DFT results

Ti3Pd5 [P4/mmm]
functional: LDA
density of states within about 0.4 eV of the Fermi level: 0.752 states/eV per atom

HfIrRhSn [I-4m2], neutral Vac_Ir defect, 32-atom simulation cell
functional: GGA-PBEsol
remark: doubtful: the average over energy may be far from the value at the Fermi level itself, and can even change the other way
density of states within about 0.4 eV of the Fermi level: 0.339 states/eV per atom

Y2Pt4GeSi3 [P-4m2]
functional: r²SCAN
density of states within about 0.4 eV of the Fermi level: 0.444 states/eV per atom

Zr4PdAg [P4/mmm], neutral Zr vacancy (12-fold site), 24-atom cell
functional: r2SCAN+SOC
density of states within about 0.4 eV of the Fermi level: 0.798 states/eV per atom

ZrPdIn2 [P4/mmm]
functional: r2SCAN+SOC
density of states within about 0.4 eV of the Fermi level: 0.418 states/eV per atom

TaS2 [R-3m], Ru substituting for Ta, 12.5% Ru
functional: TM
density of states within about 0.4 eV of the Fermi level: 0.357 states/eV per atom

Sr2Mg2GaSn [Pmc2_1]
functional: r²SCAN
density of states within about 0.4 eV of the Fermi level: 0.467 states/eV per atom
energy of mixing from SrMgSn and SrMgGa in the Pnma structure: 10.30 meV/atom

Cu3Al [I4/mmm], Pd_Cu defect (site 2 of 2), 6.67% Pd-doped
functional: HSE
density of states within about 0.4 eV of the Fermi level: 0.245 states/eV per atom

Sc8As3Te4S [R-3m], neutral H interstitial, 32-atom cell
functional: LDA
density of states within about 0.4 eV of the Fermi level: 0.458 states/eV per atom

Y3Ag2Si4 [C2/m], neutral Si_i defect, 27-atom simulation cell
functional: r2SCAN+SOC
density of states within about 0.4 eV of the Fermi level: 0.307 states/eV per atom

SiSn [Fmmm], neutral Vac_Sn defect, 32-atom simulation cell
functional: BEEF-vdW
density of states within about 0.4 eV of the Fermi level: 0.227 states/eV per atom

La7NdRh2Ag6 [Fmm2]
functional: HISS
density of states within about 0.4 eV of the Fermi level: 0.675 states/eV per atom
spin polarisation near the Fermi level: 1.45 %
largest spin moment on one atom: 1.015 μB

Ta15Ru [Pm-3m], neutral Ta vacancy (site 3 of 4), 32-atom cell
functional: SG4
density of states within about 0.4 eV of the Fermi level: 1.133 states/eV per atom

TiTaAlC [P-6m2], neutral Ta_Al defect (next to 6 Al and 6 Ta), 32-atom simulation cell
functional: r²SCAN
density of states within about 0.4 eV of the Fermi level: 0.381 states/eV per atom

Hf3Cu4Si2 [P-62m], Ag_Cu defect (12-fold site), 1/12 substitution
functional: GGA-PBEsol
density of states within about 0.4 eV of the Fermi level: 0.341 states/eV per atom

Sc3NiC4 [Immm]
functional: HSE
density of states within about 0.4 eV of the Fermi level: 0.168 states/eV per atom

V4AuAlC2 [P-6m2], neutral Va_C defect, 32-atom simulation cell
functional: r²SCAN
density of states within about 0.4 eV of the Fermi level: 0.645 states/eV per atom

IrNi [R-3m], Au substituting for Ni, 1 in 16
functional: r2SCAN+rVV10
density of states within about 0.4 eV of the Fermi level: 1.325 states/eV per atom

La2Pt8P [Cm], neutral Vac_La defect, 33-atom simulation cell
functional: GGA-PBEsol
density of states within about 0.4 eV of the Fermi level: 0.469 states/eV per atom

Hf2Pd2Cu2InGa [P-4m2], neutral N interstitial, 32-atom cell
functional: HSE
density of states within about 0.4 eV of the Fermi level: 0.249 states/eV per atom

TaWMo2C4 [P3m1]
functional: GGA-PBEsol
density of states within about 0.4 eV of the Fermi level: 0.344 states/eV per atom

Sc4BiSe2 [P21/m], Sb substituting for Bi, 1 in 4
functional: r²SCAN
density of states within about 0.4 eV of the Fermi level: 0.617 states/eV per atom

NiCu3 [R-3m]
functional: HSE
density of states within about 0.4 eV of the Fermi level: 0.305 states/eV per atom
shear modulus (Hill average): 43.41 GPa
Young's modulus (Hill average): 118.6 GPa
elastic constant C11: 231.4 GPa
elastic constant C12: 117.8 GPa
elastic constant C13: 97.53 GPa

Au4Li2Pd [Immm]
functional: HSE
density of states within about 0.4 eV of the Fermi level: 0.230 states/eV per atom
energy of mixing from Au4Li3 and Au4Pd3 in the Immm structure: -29.55 meV/atom